Calculated properties

Q: What does r2SCAN+rVV10 give for the etch step (*Si)3CH + H2O(g) → (*Si)3C(OH) + H2(g) (H2O replacing H) on 4H-SiC(000-1), with one H on each top C atom (0.98 nm² cell) (remark: on the hexagonally stacked one of this polytype's two terraces)?
A: The d(C–O) of the new bond in the product is 1.48 Å.

Task: estimate the r2SCAN+rVV10 result for the reaction O-Hf(C5H5)(NMe2)2* + O3 → O-Hf(C5H5)(NMe2)(NMeCH2-OOOH)* (oxidant's insertion; following O-H* + HfCp(NMe2)3 → O-Hf(C5H5)(NMe2)2* + HNMe2; the grafted Hf is bonded to two O of the surface) on hydroxylated HfO2 (monoclinic) (-111), 2.3 terminal + 2.3 bridging OH/nm^2 (1.31 nm² slab cell).
Answer: d(C-O) of the new bond, product 1.48 Å and d(H-O) of the new bond, product 0.97 Å

Q: What does r2SCAN+rVV10 give for the reaction O-H* + EtI → O-C2H5* + HI (EtI = iodoethane) on methylated amorphous SiO2 (a model of SiOCH), with 2.8 Si-CH3 and 1.4 OH per nm² (1.45 nm² cell) (remark: one patch of a glass that a learned potential made; the slab may have a lower form)?
A: The d(C–O) of the new bond in the product is 1.43 Å.